Q: What does optB88-vdW//rev-vdW-DF2 give for SiH2I2* → SiH2I* + I* on Co/Si-terminated CoSi(100) with 3.4 preadsorbed CH2CHCH2 per nm² (lateral cell area: 1.17 nm²) (remark: not checked against measurements; the layer rearranges into a higher form than its reference, and a lower one may exist; it may split as it lands)?
A: The reaction energy (each species adsorbed separately) is -0.86 eV.

Q: What does r²SCAN+rVV10 give for As adatom on free-standing monolayer 2H-WS2 (remark: not checked against measurements)?
A: The formation energy when neutral (from solid As) is 2.77 eV.

Task: estimate the TASK result for interstitially incorporated O close to where an amorphous Al2O3 film meets a single layer of MoS2 (2.1 Å from interface 1 inside amorphous Al2O3, coordinated by 1 Al + 1 O in the +2 charge state and by 2 Al + 1 H in the -2 state) (remark: one site in one model; the glass itself may hold the carrier; the defect moves or rebonds away from this site; the same calculation in HSE06 missed its lab check).
Answer: transition level above valence band of monolayer MoS2 (0/-2) 0.90 eV

Q: What does r²SCAN+rVV10 give for a substrate-free ZrO2 film with a thickness of 8 cation layers, cut parallel to the (101) plane of the polar Pca21 crystal (bulk P along [001], 3 surface oxygen per face per 37 Å² cell replaced, each by 2 fluorine atoms) (remark: not checked against measurements; includes the effect of the field from its faces' net charge; it may have no barrier to the lower form; only metastable)?
A: The excess energy per surface area (mean of both faces, relative to the crystal and free HF and H2O at 0 K) is -0.901 J/m² and the energy relative to the bulk monoclinic (P21/c) phase and free HF and H2O at 0 K is -226.0 meV per cation.

Q: What does RPBE//r²SCAN+rVV10 give for the removal of one surface atom as GeI2(g) on initially bare Ge(100), with buckled dimers (p(2×2)), after adsorbing 3.1 I per nm² (1.28 nm² cell) (remark: not checked against measurements; an upper bound)?
A: The removal energy (at the easiest site found, with any ligands taken from the surface) is 2.28 eV.

Q: What does r²SCAN ΔSCF on r²SCAN+rVV10 geometries give for a surface Al atom (bonded to 2 F and 3 O, and to C of the adsorbate; 0.8 Å below the adsorbate-free surface's top heavy atom) beside reacted CH2 (turned into CH2F (with F from the slab, on Al)) on F-terminated α-Al2O3(0001) with a bridging F coverage of 15.3 nm⁻² (at a coverage of 0.73/nm²) (remark: its lab check passed, but had no case like this; other products may be lower)?
A: The core-level Al 2p3/2 binding-energy shift (relative to the substrate's own line) is -0.13 eV, the initial-state part of the Al 2p3/2 shift (relative to the substrate's own line) is -0.25 eV and the final-state (screening) part of the Al 2p3/2 shift (relative to the substrate's own line) is 0.12 eV.

Task: estimate the RPBE ΔSCF on r²SCAN+rVV10 geometries result for a C atom (in CH2; bonded to 2 H, and to 3 Ta of the surface) of reacted SiMe3(NMe2) (split into C4H12NSi (on Ta), CH2 (on Ta) and H (on Ta)) on bare θ-TaN(0001), ending in Ta (at a coverage of 1.12/nm²) (remark: not checked against measurements; the surface is metastable, as it has a lower form; other products may be lower).
Answer: core-level C 1s binding-energy shift (relative to C bonded to 3 H and Si in gaseous SiMe3(NMe2), after adding the adsorbate-free surface's work function) -1.36 eV

Task: estimate the r²SCAN+rVV10 result for the band of the bend of OH bonded to two Zn (the higher in wavenumber of 2 such; one mode per cell) at the reacting site after the step O-H* + O-WF5* → (O)2WF4* + HF (earlier: WF6 binds at O-H and loses F as HF) on amorphous InGaZnO4 surface with 6.9 OH groups per nm² (A_cell = 1.2 nm²) (remark: not checked against measurements; one small patch, and a learned potential made the glass; the product may have lower forms).
Answer: infrared intensity (per cell, field normal to the surface) 8.4 km/mol